When Ni3Pt4Al (I4/mmm) is calculated with DFT-r2SCAN, the saturation magnetisation μ_0M_s is 0.36 T and the spin polarization P at the Fermi energy is -58 %.